DFT results

When Ca₂RhPt₃Ga₄ (P4̄m2) is calculated with DFT (r2SCAN), the plasma frequency is 4.26 eV, the rms Fermi velocity is 6.02 ×10⁵ m/s, the resistivity times mean free path is 17.2 ×10⁻¹⁶ Ω m², the lowest plasma frequency is 3.70 eV, the highest plasma frequency is 4.52 eV and the resistivity times mean free path along best axis is 15.0 ×10⁻¹⁶ Ω m².
When C₂H₅ClZn (Pbca) is calculated with r2SCAN+rVV10, the energy above hull is 103 meV/atom, the cohesive energy is 3.66 eV/atom and the density is 2.24 g/cm³.
When YScIn₂Te₄ (P2/m) is calculated with r2SCAN+rVV10, the interband ε2 (3 eV) is 15 and the interband ε2 (5 eV) is 9.0.
We ran DFT (r2SCAN) on Ba2ZnSn (P21/m) and found that its field gradient Vzz (Zn) is 10.7 ×10²¹ V/m², its field gradient's asymmetry (Zn) is 0.17, its quadrupole coupling size (Zn) is 31.6 MHz, its highest NQR line (Zn) is 9.42 MHz, its field gradient Vzz (Sn) is -5.84 ×10²¹ V/m² and its field gradient's asymmetry (Sn) is 0.76.
When C₁₅H₁₂Br₂O₃ (P1̄) is calculated with r2SCAN + SOC, the valence spin splitting is 0.00 meV, the valence spin splitting coefficient α is 0.00 eV Å, the conduction spin splitting is 0.00 meV and the conduction spin splitting coefficient α is 0.00 eV Å.
We ran r2SCAN+U on tavorite LiCo(SO₄)F and found that its electron density of states mass is 33 m_e, its effective density of conduction states at 300 K is 4.7e+21 per cm³, its distance to the next conduction band of its spin is 0.01 eV, its hole mass is 7.0 m_e, its hole density of states mass is 6.5 m_e and its effective density of valence states at 300 K is 4.1e+20 per cm³.
We ran DFT (r2SCAN) on ScGa(BO₃)₂ (R3̄) and found that its elastic constant (C11) is 401 GPa, its elastic constant (C12) is 147 GPa, its elastic constant (C13) is 114 GPa, its elastic constant (C33) is 252 GPa, its elastic constant (C44) is 88.6 GPa and its elastic constant (C14) is 24.2 GPa.
We ran r2SCAN+rVV10 on Cs₄MnSe₄ (Ccce) and found that its nearest neighbours (Mn–Se) is 2.34 Å and its nearest neighbours (Cs–Se) is 3.58 Å.
When Ba2H2BrCl (P4mm) is calculated with DFT (r2SCAN), the energy above hull is 6 meV/atom, the cohesive energy is 3.65 eV/atom and the density is 4.43 g/cm³.
When IrSn (P6/mmm) is calculated with DFT (r2SCAN), the colour CIELAB (L*) is 80, the colour CIELAB (a*) is -1, the colour CIELAB (b*) is 10 and the colour CIELAB (C*) is 10.
We ran r2SCAN+U on CuFe2(AsO4)2(OH)2 (P-1) and found that its elastic constant (C11) is 132 GPa, its elastic constant (C12) is 36.2 GPa, its elastic constant (C13) is 58.4 GPa, its elastic constant (C22) is 150 GPa, its elastic constant (C23) is 35.3 GPa and its elastic constant (C33) is 138 GPa.
We ran DFT (r2SCAN) on Ba₄Pd₂Si₂₁ (Ama2) and found that its energy of formation is -0.30 eV/atom.
When CaMg₃Ni (Cmmm) is calculated with DFT (r2SCAN), the unscreened plasma energy of free electrons is 4.89 eV, the least unscreened plasma energy over polarisations is 4.48 eV, the lowest plasmon is 10.28 eV, the plasmonic quality −ε1/ε2 at 633 nm is 0.77, the sunlight absorbed by an opaque piece is 29 % and the daylight through a 10 nm film is 29 %.
We ran DFT (r2SCAN) on BaPd₂InGe (P4/nmm) (remark: metallic, and in good metals electrons carry most of the heat) and found that its bulk over shear modulus is 4.00, its longitudinal sound speed is 3.59 km/s, its transverse sound speed is 1.56 km/s, its mean sound speed is 1.76 km/s, its Debye temperature is 185 K and its minimum lattice thermal conductivity is 0.47 W/(m K).
We ran DFT (r2SCAN) on BaAg₂ZnIn (Imm2) and found that its states at the Fermi level is 0.46 per eV per atom.
When cubic antiperovskite Ca₃AuN is calculated with DFT (r2SCAN), the elastic constant (C11) is 119 GPa, the elastic constant (C12) is 30.4 GPa and the elastic constant (C44) is 25.3 GPa.